Computed values

Crystal; Case; Method; Born effective charge Z* of La (average) [e]; Born effective charge Z* of Hf (average) [e]; Born effective charge Z* of Zr (average) [e]; Born effective charge Z* of Gd (average) [e]; Born effective charge Z* of O (average) [e]
monoclinic (P21/c) Hf0.5Zr0.5O2 with La on 6.25% and Gd on 6.25% of cation sites and compensating vacancies on 3.12% of O sites; fully relaxed Hf14Zr14La2Gd2O62 supercell, one special quasi-random structure; r2SCAN+rVV10; 4.26; 5.15; 5.19; 4.05; -2.60